Crystal, Space group, System, Theory, Remark, Surface energy per unit area [J m-2], measured
α-tantalum(110) surface, -, 13.9-Å-thick slab, GGA-PBEsol, -, 2.6, "Ta (Im-3m): mean surface energy 2.5 J/m² (solid-vapor, at the melting point)"
silver(10-11) surface, "R-3m, no. 166", 12.3-Å-thick slab, PW91, -, 0.9, Ag (Fm-3m): mean surface energy 1.12 J/m² (at the melting point)
FeCoPtNi(110) surface, "P4mm, no. 99", 3.7-Å-thick slab, EAM (force field), -, 2.4, -
indium phosphide(110) surface, -, 10.4-Å-thick slab, WC, doubtful: it includes the strain energy of another functional's geometry, 0.7, "surface energy 0.86 J/m² (single crystal, (110) face, indentation bend fracture)"
trigonal Te, P3221, "(10-11) surface, 8.5 Å film", LDA, -, 0.4, -
TiVGe2Si2(110) surface, "F222, no. 22", 4.1-Å-thick slab, PET-MAD-S 1.6 (machine-learned potential), -, 1.3, -
ordered Ga0.75Al0.25P0.5As0.5(11-20) surface, "R3m, no. 160", 7.9-Å-thick slab, PET-OMat-S (machine-learned potential), -, 0.7, -
CaZnO2, R-3m, "(11-20) surface, 4.8 Å film", PET-MAD-S 1.6 (machine-learned potential), -, 1.6, -
mercury telluride(110) surface, "F-43m, no. 216", 9.4-Å-thick slab, GGA-PBE, -, 0.1, -
ZrAs2, Pnma, "(001) surface, 9.1 Å film", GGA-PBE, -, 1.2, -
TiCoNiAl(110) surface, "P4mm, no. 99", 8.3-Å-thick slab, r²SCAN, doubtful: it includes the strain energy of another functional's geometry, 1.7, -
FeCoB(110) surface, "Fmmm, no. 69", 3.6-Å-thick slab, GGA-PBE, -, 2.5, -
tetragonal germanium arsenide(100) surface, -, 16.8-Å-thick slab, GGA-PBE, -, 0.5, -
rhodium metal(001) surface, -, 5.7-Å-thick slab, MEAM (force field), -, 2.9, -
ordered ZnS0.8Te0.2(100) surface, "I-4m2, no. 119", 3.9-Å-thick slab, PET-OMat-S (machine-learned potential), "doubtful: the cells may differ in a second way, such as a distortion that only some of them made, so their differences needn't come from the stated change", 0.2, -
GaAlO3(0001) surface, "R-3, no. 148", 17.7-Å-thick slab, PET-MAD-S 1.6+D3(BJ) (machine-learned potential), -, 1.5, -
HfTiC2, P4/mmm, "(110) surface, 8.9 Å film", GGA-PBEsol, -, 1.8, -
ZrNb3(010) surface, "Cmmm, no. 65", 9.6-Å-thick slab, GGA-PBEsol, -, 2.0, -
sodium bismuth sulfide(010) surface, "Fdd2, no. 43", 8.8-Å-thick slab, LDA, doubtful, 0.5, -
MoAlB MAB phase(001) surface, -, 4.6-Å-thick slab, r²SCAN, doubtful: it includes the strain energy of another functional's geometry, 2.9, -
ordered Ga0.5Al0.5P(11-20) surface, "P3m1, no. 156", 11.5-Å-thick slab, LDA, -, 1.0, -
In3AsSb2(11-20) surface, "P3m1, no. 156", 9.0-Å-thick slab, GGA-PBE, doubtful: it includes the strain energy of another functional's geometry, 0.3, -
BaAl2P2(11-20) surface, "P63/mmc, no. 194", 7.9-Å-thick slab, GGA-PBE, -, 0.6, -
CuInPI(11-20) surface, "R3m, no. 160", 18.6-Å-thick slab, GGA-PBEsol, doubtful: it includes the strain energy of another functional's geometry, 0.5, -
Ti, Fm-3m, "(001) surface, 8.2 Å film", LDA, -, 1.9, Ti (phase not stated): mean surface energy 1.69 J/m² (at the melting point)
rock-salt TiN, Fm-3m, "(110) surface, 6.0 Å film", GGA-PBE, -, 2.7, -
Y2Sc3N5(110) surface, "I4/mmm, no. 139", 7.0-Å-thick slab, GGA-PBEsol, -, 1.1, -
BaPtZnGa(11-20) surface, "R3m, no. 160", 4.4-Å-thick slab, GGA-PBEsol, -, 0.8, -
TiNiGe(100) surface, "Pnma, no. 62", 6.2-Å-thick slab, GGA-PBEsol, -, 2.5, -
LaAu(010) surface, "Cmcm, no. 63", 11.4-Å-thick slab, PET-OMat-S (machine-learned potential), -, 0.6, -
NbTiO4, I-4m2, "(100) surface, 3.9 Å film", revPBE, doubtful: it includes the strain energy of another functional's geometry, 0.4, -
PdTeSe(11-20) surface, "P3m1, no. 156", 5.9-Å-thick slab, GGA-PBE, -, 0.5, -